Simulation summary

PW91 gives Sn2CaSrO6 (P4/mmm, tetragonal) a calculated lowest direct bandgap of 0.712 eV.
PBEsol gives RbPbI2Br (Pmmm) (at 1.5 GPa) a harmonic average of the effective mass of holes over crystal directions of 0.316 mₑ.
PBEsol gives CrYGe3 (P63/mmc, hexagonal) (spins alternating (0001) planes) a near-Fermi-level density of states (DOS, window half-width ≈ 0.2 eV) of 0.649 states/eV per atom, a maximum spin magnetic moment on a single atom of 1.225 μB and an E − E(FM start) of 103.6 meV per Cr atom.
PBE predicts that PbCdS2 (R3m) (at 6 GPa) has a V/N of 27.0 Å^3/atom.
PBE gives Mn6IrNiN2 (P4/mmm) (at 5 GPa) a V/N of 10.3 Å^3/atom.
PBEsol predicts that NbZrPb2O6 (P4/mmm, tetragonal) has an a of 4.093 Å, a cell parameter along the c axis of 8.180 Å, a crystal density of 8.415 g/cm³, a mean NN distance of 2.198 Å, a shortest Nb nearest-neighbour distance of 1.987 Å and a maximum first-shell bond length around niobium of 2.047 Å.
PET-OMat-S (machine-learned potential) gives PtCo3Si4 (R3, rhombohedral) a bulk modulus B of 206 GPa.
r2SCAN+rVV10 gives moncheite (PtTe2) (remark: doubtful) a mean Fermi speed of 5.276 10⁵ m/s.
PBE+D3(BJ) predicts that CuSbF2Br2 (Pmn21, orthorhombic) has a CBM effective mass of 0.66 mₑ.
PBEsol gives Co2NiS4 (Fd-3m, cubic) (+1.6% uniaxial strain along [110], other dimensions held) a mean NN distance of 2.171 Å, a shortest S nearest-neighbour distance of 2.148 Å and a maximum first-shell bond length around sulfur of 2.230 Å.
HSE06@PBE predicts that ordered Si1.5Ge1.5N4 (Pm, monoclinic) has a calculated lowest direct bandgap of 4.742 eV.
GFN1-xTB (tight binding) predicts that SnSi2Ge3 (Cc, monoclinic) (-0.75% biaxial strain in the (001) plane) has a ΔE vs. the undeformed cell of 1.236 meV per atom and an average of the two in-plane principal stresses (tension taken as positive) of -1.090 GPa.
EAM (force field) predicts that AlAg (Pmmn, orthorhombic) (+2.4% biaxial strain in the (010) plane, other dimensions held) (remark: doubtful: it relaxed to a cell whose proportions differ from the given one's by over 8%) has a ΔE vs. the undeformed cell of 11.81 meV per atom and an average of the two in-plane principal stresses (tension taken as positive) of 4.179 GPa.
PBEsol gives Ca3Pb (Pm-3m) an a of 4.992 Å, a crystal density of 4.369 g/cm³, a mean NN distance of 3.530 Å, a shortest Pb nearest-neighbour distance of 3.530 Å and a maximum first-shell bond length around lead of 3.530 Å.
GFN1-xTB (tight binding) gives a 2D sheet of ordered W0.5Mo0.5Se2 (+0.75% uniaxial strain in its plane, at right angles to a shortest lattice vector) a frequency of the lowest Γ-point optical mode (negative values denote imaginary frequencies) of 88.08 cm-1.
PET-OMAD-S (machine-learned potential) gives stannite-type SnCdCu2Se4 (-2.4% biaxial strain in the (001) plane, other dimensions held) (remark: without LO-TO splitting) a top zone-centre optical mode of 239 cm-1.